Co3Mn3Zr3SiGe2 in Imm2, no. 44 | optB88-vdW (remark: doubtful: it includes the strain energy of another functional's geometry) | energy of mixing ΔE_mix (reference states: ZrMnCoGe and ZrMnCoSi, both in space group F-43m): -0.392 meV atom⁻¹
NbTiMn4 in F-43m, on the lattice of HfTiMn4 | PET-OMat-S (machine-learned potential) (remark: without LO-TO splitting) | highest phonon wavenumber at q = 0 (without LO–TO splitting): 320 1/cm
BiNa3S4 in I-43m, no. 217 | hybrid DFT (HSE06) | calculated smallest direct gap: 2.006 eV
Sc2MgGeO6 in P-3m1, no. 164, (0001) in-plane biaxial strain of -0.8% | rigid-ion Morse (force field) | E(ε) − E(0): 1.313 meV atom⁻¹ | average in-plane stress (σxx + σyy)/2 (tensile > 0): -2.190 GPa
TiPt3S3Se5 in Pm | r2SCAN+D3(BJ) | V/N: 21 A^3/atom
Y8Si5C in I-4, no. 82, (001) in-plane biaxial strain of +2.4% | hybrid DFT (HSE06) | V/N: 24 A^3/atom
γ-TiCu in P4/nmm | DFT-LDA (remark: without LO-TO splitting) | highest phonon wavenumber at q = 0 (without LO–TO splitting): 318 1/cm
In4PtPd3 in Pm, no. 6 | hybrid DFT (HSE06) | electronic DOS in a window of about ±0.2 eV centered on the Fermi energy: 0.287 states/eV per atom
Al5PdY3 in P-62m, no. 189 | DFT (PBEsol) | V/N: 20 A^3/atom
AsSe4SF in P1, no. 1 | r2SCAN+D3(BJ) | incompressibility: 13 GPa
MgLu2CoO6 in R-3 | DFT (r2SCAN) | min. optical phonon freq. at Γ (imag. as negative): 90.96 1/cm
Ca2BaSeO6 in R-3, no. 148, (0001) in-plane biaxial strain of +1% | hybrid DFT (HSE06) (remark: without LO-TO splitting) | highest phonon wavenumber at q = 0 (without LO–TO splitting): 702 1/cm
In2NP in P3m1, no. 156, (0001) in-plane biaxial strain of +1.5% | vdW-DF3-opt2 | E(ε) − E(0): 3.507 meV atom⁻¹ | average in-plane stress (σxx + σyy)/2 (tensile > 0): 1.830 GPa
Mo3ZrN2 in Amm2, no. 38 | SevenNet-0 (machine-learned potential) | formation energy from the elements: -0.6 eV per atom
ZnPdCa in Imma, no. 74 | DFT (PBEsol) | electronic DOS in a window of about ±0.2 eV centered on the Fermi energy: 0.553 states/eV per atom | VRH shear modulus G: 29.06 GPa | polycrystalline Young's modulus (Hill): 77.91 GPa | orientationally averaged unscreened plasma frequency: 4.978 eV | bulk resistivity × MFP, directional mean: 11.67 10⁻¹⁶ Ω m² | ν (Hill average): 0.341
ScBSe3 in R-3c, no. 167 | PET-MAD-S 1.6 (machine-learned potential) (remark: without LO-TO splitting) | highest phonon wavenumber at q = 0 (without LO–TO splitting): 718 1/cm
ordered Hf0.75Ti0.25O2 in C2/m, no. 12 | HSE06+BSE | binding energy of the lowest Q = 0 exciton: 0.503 eV | BSE refractive index at 589 nm: 2.307
Zr2RuZn in P4/mmm | DFT (r2SCAN) | formation energy from the elements: -0.5 eV per atom
PdKNa2Cl5F in Cm, no. 8 | DFT (PBEsol) | formation energy from the elements: -1.4 eV per atom
TiZrHfN2 in R3m, no. 160 | DFT (r2SCAN) | electrical resistivity at 300 K: 39 uOhm cm
GaPSiSe in P3m1, no. 156 | LDA (VWN) | calculated smallest direct gap: 1.273 eV
AlAu2Ag in P63/mmc, no. 194 | DFT-LDA | calculated energy gap: 0.0 eV
Ba2GeO4 in I4/mmm, no. 139, at the lattice parameters of Ba2SnO4 | evGW@r2SCAN | calculated smallest direct gap: 4.634 eV
ZrSrO3 in C2/m, no. 12 | LAK | calculated smallest direct gap: 4.365 eV
ordered chalcopyrite SnZnP2 | PBEsol0 | calculated energy gap: 2.2 eV; vs measured: band gap 1.66 eV (chalcopyrite, at Γ)
Rh5W2Mo in Amm2, no. 38 | MACE-MPA-0 (machine-learned potential) | VRH shear modulus G: 142.1 GPa | polycrystalline Young's modulus (Hill): 369.1 GPa | maximum phonon frequency at Γ (simulation cell): 227.9 1/cm | energy of mixing ΔE_mix (reference states: Mo3Rh5 and W3Rh5, both in space group Amm2): -10.94 meV atom⁻¹ | ν (Hill average): 0.299 | polycrystalline longitudinal sound velocity: 5.972 km/s
TaLiN2 in I-42d, no. 122 | DFT (PBEsol) | ε(0): 11
8H-SiC, +3% axial strain along [1-100] at fixed cross-section | DFT (r2SCAN) | calculated smallest direct gap: 3.174 eV; vs measured: unstrained SiC (3C, F-43m): smallest direct gap 6.0 eV (298 K)
Zn2LaMg2 in I4/mmm, no. 139, (110) in-plane biaxial strain of -2% | r2SCAN+SOC | V/N: 22 A^3/atom
WSi5C6 in P3m1 | DFT (PBEsol) (remark: without LO-TO splitting) | highest phonon wavenumber at q = 0 (without LO–TO splitting): 884 1/cm
PbCdS2 in P3m1, on the lattice of PbCdSe2 | rVV10 | calculated smallest direct gap: 1.181 eV
AlCdInO4 in R3m | DFT (r2SCAN) | effective mass of electrons: 0.26 m_0